MgCdIn4O8 (space group F-43m, No. 216) by HSE06 (remark: doubtful: it includes the strain energy of another functional's geometry) => mixing energy relative to CdIn2O4 and MgIn2O4 in the Fd-3m structure 10.69 meV atom⁻¹